Calculated properties

| compound | space group | method | result |
|---|---|---|---|
| La2PdP2 | P63/mmc | DFT-r2SCAN | DOS-weighted average of E − E_F over occupied P 3p states -2.55 eV |
| Ni3Sn4 | R-3m | DFT-r2SCAN | R(450 nm) 57 %; R(550 nm) 55 %; R(633 nm) 56 %; R(650 nm) 55 % |
| NiRh2 | P4/nmm | DFT-r2SCAN | ρλ along the worst axis 7.94 ×10⁻¹⁶ Ω m²; transport spin polarization -4 % |
| C16H18O3 | P21 | r²SCAN+rVV10 shifted to the HSE06 gap | refractive index at 589 nm in a direction 37° from the a axis 1.74; RI at 589 nm (along b) 1.76; 589 nm refractive index for polarization 52° off the c-axis 2.19 |
| KCaMoCl6 | P-31c | r²SCAN+U+rVV10 shifted to the HSE06 gap | refractive index extrapolated to infinite wavelength 1.74; high-frequency dielectric constant ε_∞ 3.04; index of refraction at 589 nm 1.78; Δn (long-wavelength limit) 0.019; birefringence (λ = 589 nm) 0.021; Abbe no. 30 |
| Sr2CuNiN2 | Pmmm | DFT-r2SCAN | mean net atomic charge of Sr from Bader analysis 1.42 e; mean net atomic charge of Cu from Bader analysis 0.20 e; mean net atomic charge of Ni from Bader analysis 0.07 e; mean net atomic charge of N from Bader analysis -1.55 e |
| Y8BSe4S3 | R-3m | DFT-r2SCAN | electric field gradient V_zz at B -0.05 ×10²¹ V/m²; B quadrupolar asymmetry parameter η_Q 0.00; abs(C_Q) for B 0.051 MHz; position of the highest-frequency peak in the boron NQR spectrum 0.025 MHz; electric field gradient V_zz at S 0.69 ×10²¹ V/m²; S quadrupolar asymmetry parameter η_Q 0.20 |
| Cr2Se3 | P-31c | DFT-HSE06 | calculated bandgap 0.00 eV |
| Cr2O5 | P212121 | r²SCAN+U | average volume per atom 13.8 Å³ per atom |
| Sr2Pt2In3Sn | Cm | DFT-r2SCAN | single-crystal elastic constant C11 75.3 GPa; single-crystal elastic constant C12 41.4 GPa; single-crystal elastic constant C13 30.7 GPa; single-crystal elastic constant C22 125 GPa; single-crystal elastic constant C23 64.9 GPa; single-crystal elastic constant C33 96.3 GPa |
| La2PdZn4Al3 | P-4m2 | DFT-r2SCAN | interband contribution to ε_2 at 3 eV 11; interband contribution to ε_2 at 5 eV 7.9 |
| PrBi | Fm-3m | r²SCAN+rVV10 | D(E_F) with spin-orbit interaction 0.17 per eV per atom |